Calculated properties

interstitial O near the amorphous-SiO2-on-amorphous-InGaZnO4 interface (model 2), 4.0 Å into the amorphous InGaZnO4 from interface 2, bonded to 2 In + 1 Zn at charge +2, bonded to 2 In + 1 Zn at charge -2 by hybrid DFT (HSE06) (remark: one site in one model; the defect moves or rebonds away from this site) -> total spin magnetization in charge state +1 1 Bohr magnetons, shortest bond distance from the O atom, to a neighbouring Zn, charge state +1 1.955 Å, IAO charge of the O atom, charge state +1 -0.99 e, maximum Hirshfeld spin moment on a single atom (O), charge state +1 0.58 Bohr magnetons
N-decorated O vacancy near the interface of amorphous HfO2 on amorphous SiO2, 0.8 Å into the amorphous SiO2 from interface 1 by hybrid DFT (HSE06) (remark: one site in one model) -> total spin magnetization in charge state -1 0.00 Bohr magnetons, shortest bond distance from the N atom, to a neighbouring Si, charge state -1 1.660 Å, IAO charge of the N atom, charge state -1 -1.15 e
single Br atom on free-standing monolayer h-BN with a four-atom hole (one N and its three neighbours) whose 6 edge atoms are each terminated by one H, where it lands by HSE06-D3(BJ) on r2SCAN+rVV10 geometries -> total spin moment M_s 1 Bohr magnetons, calculated gap between the highest occupied and lowest unoccupied states at Γ for a sheet supercell of 74 atoms 1.25 eV
Si dangling bond (backed by one Ge, one O and one Si) with added SH near the interface of HfO2/SiO2 on Si0.5Ge0.5(001) strained to Si, 0.6 Å into the Si0.5Ge0.5 from interface 1, the upper (001) face of Si0.5Ge0.5 against SiO2 by hybrid DFT (HSE06) (remark: one site in one model) -> total spin magnetization in charge state 0 0.00 Bohr magnetons
interstitial H near the interface of SiO2 on the polar faces of Al0.25Ga0.75N, 2.4 Å into the amorphous SiO2 from interface 2, the N face, (000-1), of Al0.25Ga0.75N against SiO2, bonded to 1 O at charge +1, bonded to 1 Ga at charge -1 by hybrid DFT (HSE06) (remark: one site in one model; its depth differs with its charge) -> total spin magnetization in charge state -1 0.00 Bohr magnetons, shortest bond distance from the H atom, to a neighbouring Ga, charge state -1 1.535 Å, IAO charge of the H atom, charge state -1 -0.16 e
Al-site Zn near the a-Al2O3/a-In3GaZn2O8 interface, 2.3 Å into the amorphous Al2O3 from interface 2, at a site bonded to 4 O by hybrid DFT (HSE06) (remark: one site in one model) -> total spin magnetization in charge state -1 0.00 Bohr magnetons, shortest bond distance from the Zn atom, to a neighbouring O, charge state -1 1.876 Å, IAO charge of the Zn atom, charge state -1 1.55 e
S on N's site with added H near the interface of Si3N4 on the polar faces of GaN, 3.9 Å into the GaN from interface 1, the Ga face, (0001), of GaN against Si3N4 by hybrid DFT (HSE06) (remark: one site in one model) -> total spin magnetization in charge state 0 0.00 Bohr magnetons
O-site N near the a-HfO2/a-InGaZn4O7 interface, 4.0 Å into the amorphous InGaZn4O7 from interface 2, at a site bonded to 1 Ga + 2 Zn by hybrid DFT (HSE06) (remark: one site in one model) -> total spin magnetization in charge state +1 0.00 Bohr magnetons, shortest bond distance from the N atom, to a neighbouring O, charge state +1 1.504 Å, IAO charge of the N atom, charge state +1 -0.90 e
interstitial H near the interface of pseudomorphic Si on Si0.75Ge0.25(001), 4.1 Å into the Si from interface 1, bonded to 2 Si at charge +1, bonded to 1 Si at charge -1 by hybrid DFT (HSE06) (remark: one site in one model) -> total spin magnetization in charge state -1 0.00 Bohr magnetons, shortest bond distance from the H atom, to a neighbouring Si, charge state -1 1.702 Å, IAO charge of the H atom, charge state -1 -0.24 e
Hf-site Zn near the a-HfO2/a-In3GaZn2O8 interface, 0.1 Å into the amorphous In3GaZn2O8 from interface 1, at a site bonded to 6 O by hybrid DFT (HSE06) (remark: one site in one model) -> total spin magnetization in charge state -2 0.00 Bohr magnetons, shortest bond distance from the Zn atom, to a neighbouring O, charge state -2 1.993 Å, IAO charge of the Zn atom, charge state -2 1.52 e
interstitial H in the Si3N4/Si(111) interface region, 0.8 Å into the amorphous Si3N4 from interface 2, bonded to 1 N at charge +1, bonded to 1 Si at charge -1 by hybrid DFT (HSE06) (remark: one site in one model; the H stays a proton, with its electrons on the stack's own atoms) -> total spin magnetization in charge state 0 1 Bohr magnetons, shortest bond distance from the H atom, to a neighbouring N, charge state 0 1.003 Å, IAO charge of the H atom, charge state 0 0.29 e, maximum Hirshfeld spin moment on a single atom (Si), charge state 0 0.51 Bohr magnetons
near-interfacial V_Ge center in a SiO2-on-Ge(001) stack, 0.8 Å into the Ge from interface 1, at a site bonded to 2 Ge + 2 O by hybrid DFT (HSE06) (remark: one site in one model) -> total spin magnetization in charge state -2 0.00 Bohr magnetons, minimum O-Ge distance across the vacancy (q = -2) 1.80 Å